Calculations on a zirconium dopant on a scandium site in LaScP (lanthanum scandium phosphide) (I4/mmm, no. 139) (10% Zr substitution) with r2SCAN+SOC yield a DOS within ~0.4 eV of EF of 1.099 states/eV per atom.
With r2SCAN+SOC, we obtain for a cesium dopant on a barium site in Ba2HfTaO6 (barium hafnium tantalum oxide) (Fm-3m, no. 225) (1 out of 8) an energy of substitution of 1.46 eV.
Calculations on intermetallic TiVRuSn(1 1 0) surface (F-43m, no. 216) (8.9-Å-thick slab) with PBEsol yield a DOS within ~0.2 eV of EF of 0.861 states/eV per atom, a spin polarization around the Fermi energy of 28.74 % and a highest spin moment of any atom of 2.269 μ_B.
With r2SCAN, we obtain for a germanium dopant on a tin site in K2PbSn2Se4 (potassium lead tin selenide) (C2/m, no. 12) (1 out of 12) a lattice constant a of 17.66 Å, a cell parameter along the b axis of 4.179 Å, a c of 8.621 Å, an average distance from the dopant site to its 3 nearest neighbors of 2.572 Å and a ΔV_atom/V_atom of -0.791 %.
Calculations on LiAg3Cu2P2S8 (C2, no. 5) with PBEsol yield a volume of 18.9 A^3/atom.
Calculations on YCuP (yttrium copper phosphide) (I4_1md, no. 109) with r2SCAN+SOC yield a DOS within ~0.2 eV of EF of 0.397 states/eV per atom.
With PBEsol+SOC, we obtain for intermetallic La2CeIn2 (Immm, no. 71) a magnetization M of 0.14 μB per atom.
With r2SCAN+D3(BJ), we obtain for Mo2WZrS6Te2 (Cm, no. 8) a DOS within ~0.4 eV of EF of 0.409 states/eV per atom and a mixing energy relative to W3ZrS6Te2 and Mo3ZrS6Te2 in the Imm2 structure of 5.462 meV atom⁻¹.
Calculations on HfTi2NbN4 (hafnium titanium niobium nitride) (P4mm, no. 99) with r2SCAN yield a lattice constant a of 3.094 Å and a c of 8.714 Å.
Calculations on intermetallic NbMo3(0001) surface (R-3m, no. 166) (4.6-Å-thick slab) with optB88-vdW (remark: doubtful: it includes the strain energy of another functional's geometry) yield a surface energy σ of 3.07 J/m².
Calculations on neutral antisite antimony on the tantalum sublattice in Ta6GaSb (tantalum gallium antimonide) (Pm-3, no. 200) (32-site supercell) with HSE06 yield a DOS within ~0.4 eV of EF of 0.551 states/eV per atom.
With PBEsol, we obtain for intermetallic La5FeAg2(0 1 0) surface (Pbam, no. 55) (12.2-Å-thick slab) a workfunction of 3.09 eV.
With PBEsol, we obtain for a (11-20) thin film of FrCrSe2 (francium chromium selenide) (~8 Å thick, indexed on the ordered crystal's axes, outermost Fr replaced by Cs) a magnetization M of 0.75 μB per atom.
With HSE06, we obtain for a manganese dopant on a copper site in stannite Cu2CdSnSe4 (6.25% Mn substitution) a M_tot per cell of 5.999 μ_B and a highest spin moment of any atom of 4.457 μ_B.
With MACE-MPA-0 (machine-learned potential), we obtain for Zr6CN4O (C2, no. 5) a G_VRH of 126.4 GPa, a polycrystalline Young's modulus (Hill) of 322.1 GPa, a highest Gamma-point phonon wavenumber of the calculated cell of 540.0 cm⁻¹, a mixing energy relative to Zr6C5O and Zr6N5O in the C2/m structure of -36.71 meV atom⁻¹, a Poisson's ratio (Hill) of 0.274 and a longitudinal sound speed in the polycrystalline material of 7.592 km s⁻¹.
Calculations on Cd substituting for Ga in Y3NiIn2Ga3 (P31m) (1 in 9) with HSE06 yield an energy of substitution of 0.38 eV.